Simulation summary

GGA-PBE predicts that Ba2YNbO6 (space group Fm-3m) has a net magnetic moment μ of 0.00 μ_B/atom.
GGA-PBE predicts that Rh3Zn (space group Pm-3m) has a net magnetic moment μ of 0.00 μ_B/atom.
r²SCAN predicts that KNaV2O6 (space group C2/c) has a net magnetic moment μ of 0.00 μ_B/atom.
r²SCAN predicts that Cs2ScTaTe6 (space group Fm-3m) has a net magnetic moment μ of 0.00 μ_B/atom.
r²SCAN+U predicts that Ba2VF6 (space group I4/mmm) has a net magnetic moment μ of 0.00 μ_B/atom.
r²SCAN+rVV10 gives NbVP2S6 (space group C2) a net magnetic moment μ of 0.00 μ_B/atom.
GGA-PBEsol gives Ni4GaSi (space group Pmn21) a net magnetic moment μ of 0.00 μ_B/atom.
r²SCAN+U gives BaThTi2O6 (space group Pmc21) a net magnetic moment μ of 0.00 μ_B/atom.